Simulation summary

Formula	System	Theory	Remark	Result	measured
H/Si(100)-(2×1) (1 ML, one H per dimer atom)	C atom (in C11H21O2; bonded to 3 H and C; one of 6 alike) of reacted 2,2,6,6-tetramethyl-3,5-heptanedione (enol) (turned into C11H21O2 (with H from the slab, on Si)), coverage = 0.42/nm2	r²SCAN+rVV10	other products may be lower	C–H bond length 1.09 angstrom; bond distance R(C–C) 1.54 angstrom; vertical distance above the highest heavy atom of the adsorbate-free surface 5.8 angstrom	-
low quartz (silica)	silicon-site germanium paired with interstitial hydrogen, charge 0, spin 1/2, about C1 symmetry, nucleus: Ge with 3 O at 1.74 to 1.80 Å, part of the defect and with the most spin	r²SCAN on HSE06 geometries	this charge is never the stable one; the isotropic part lacks core polarization	isotropic component of the germanium-73 hyperfine tensor -719 MHz; uniaxial part (A∥ − A_iso)/2 of the Ge-73 hyperfine tensor -20.9 MHz	-
baddeleyite-type hafnia	oxygen-site fluorine paired with a vacancy on the oxygen sublattice, O sites with 3 Hf ligands, mean bond length 2.08 Å, and 3 Hf ligands, mean bond length 2.08 Å, net spin moment 1 μB when the charge is +2 and 0 μB when it is +1, metastable geometry at charge +1	hybrid DFT (HSE06)	the pair isn't bound at some charges; the host also self-traps holes; such values missed their lab check	full width at half maximum of the emission band at 0 K for hole capture at charge +1 0.49 eV	-
amorphous In-Ga-Zn oxide (In:Ga:Zn = 1:1:2)	O atom (of those within 4 Å) whose 1s level changes most at an O vacancy holding one H (charge -1; with two electrons trapped on metals)	LAK on r²SCAN geometries	such values missed their lab check; a learned potential made the glass; most sites may ionize in a larger cell; most sites include a lasting rearrangement of the glass; most sites are probably less stable than at charge +1	mean absolute nuclear quadrupole coupling constant C_Q of oxygen-17 across 13 sites 3.42 MHz; lower end of the range of ¹⁷O C_Q magnitudes across 13 sites 1.78 MHz; unsigned ¹⁷O QCC (C_Q), max. over 13 sites 5.12 MHz; variability (1 SD) in the magnitude of the ¹⁷O QCC (C_Q) across 13 sites 1.12 MHz	-
polar orthorhombic (Pca21) HfO2 with Zr on 75% of the cation sites	stress-free, one quasi-random Zr24Hf8O64 cell, single domain, axis 1 the long one and 3 along the polarization as counted from fluorite	DFT (r2SCAN)	not checked against measurements	e33 piezoelectric coefficient -1.43 C/m2; e31 piezoelectric coefficient -1.91 C/m2; e32 piezoelectric coefficient -1.77 C/m2; e15 piezoelectric coefficient -0.30 C/m2; e24 piezoelectric coefficient 0.71 C/m2	-
amorphous In-Zn oxide (In:Zn = 1:3)	O atom (bonded to 2 In and 2 Zn; 2.86 Å from the defect) at an O vacancy (charge 0; the missing O was bonded to 2 In and 1 Zn; nearest metals Zn at 1.6 Å, In at 1.9 Å, In at 2.3 Å, Zn at 2.7 Å and Zn at 3.1 Å)	HSE06 on r²SCAN geometries	such values missed their lab check; a learned potential made the glass; it may ionize in a larger cell	¹⁷O NMR quadrupolar coupling parameter C_Q 1.12 MHz	-
reaction Ru(acac)2* + H* → Ru(acac)* + Hacac* on Ru/Si-terminated CsCl-type RuSi(110)	Hacac: acetylacetone (enol), acac: acetylacetonate	rev-vdW-DF2	this method puts whole depositions too far uphill	surface reaction energy ΔE, each adsorbate in its own cell 0.49 eV	-
zincblende gallium arsenide	gallium-site carbon	DD-RSH-CAM	spin-orbit coupling matters here, and is left out; this method missed its lab check	(1+/0) CTL above the VBM 1.02 eV; donor ionization energy (1+/0) 0.55 eV; acceptor ionization energy (0/1−) 1.33 eV; (0/1−) CTL below the CBM 0.25 eV	GaAs (F-43m): defect level below the conduction band 0.006 eV (for C, donor, Ga site), defect level above the valence band 0.03 eV (for C, simple acceptor), defect level above the valence band 0.027 eV (for C, acceptor)